Simulation summary

Task: estimate the ωB97X-D3(BJ) result for gaseous Rh(NH2)(OAc)2 (name: bis(acetato)(amido)rhodium).
Answer: Rh-N distance 1.827 Å, shortest Rh-O distance (center to ligand) 2.068 Å, longest Rh-O distance (center to ligand) 2.088 Å, smallest N-Rh-O angle 95 degrees, largest N-Rh-O angle 140 degrees and smallest O-Rh-O angle 63 degrees